r2SCAN on r2SCAN+rVV10 geometries gives a surface Ir atom (bonded to 9 Ir, and to S of the adsorbate; 0.1 Å above the adsorbate-free surface's top heavy atom; one of 2 alike) beside intact adsorbed SO2 on adsorbate-free Ir (111) facet (surface coverage 0.98 nm⁻²) a Bader charge on Ir in the ground state of -0.02 e and a Bader charge on core-ionised Ir, counting the hole's positive charge of -0.17 e.